Calculated properties

TiSi₂O₆ in C2 was studied in rigid-ion Morse (force field), where its excess enthalpy over a mechanical mixture of P3221 SiO₂ and P3221 TiO₂ equals 15.05 meV atom⁻¹.